DFT results

formula & symmetry & theory & result \\
\hline
Sc$_{6}$As$_{4}$TeS & C2/m & DFT (r2SCAN) & crystallographic density D$_{x}$ 4.844 g cm⁻³; average nearest-neighbor distance 2.676 Å; lattice constant a 6.739 Å; b lattice parameter 11.68 Å; length of lattice vector c 6.727 Å; cell angle beta (conventional cell) 109.3 deg \\
Ti$_{2}$NbCu$_{12}$ & I4/m & DFT (r2SCAN) & crystallographic density D$_{x}$ 8.425 g cm⁻³; average nearest-neighbor distance 2.523 Å; lattice constant a 5.727 Å; length of lattice vector c 11.43 Å; mean interatomic distance between niobium and its 12 nearest neighbouring atoms 2.632 Å; mean interatomic distance between titanium and its 12 nearest neighbouring atoms 2.608 Å \\
Co6Pd3PtNi6 & Fmm2 & DFT (r2SCAN) & crystallographic density D$_{x}$ 10.60 g cm⁻³; average nearest-neighbor distance 2.523 Å; lattice constant a 7.183 Å; b lattice parameter 7.441 Å; length of lattice vector c 14.30 Å; mean interatomic distance between platinum and its 12 nearest neighbouring atoms 2.568 Å \\
MnPdCo5Ni & Amm2 & DFT (r2SCAN) & crystallographic density D$_{x}$ 9.073 g cm⁻³; average nearest-neighbor distance 2.460 Å; lattice constant a 4.188 Å; b lattice parameter 5.012 Å; length of lattice vector c 8.975 Å; mean interatomic distance between nickel and its 12 nearest neighbouring atoms 2.559 Å \\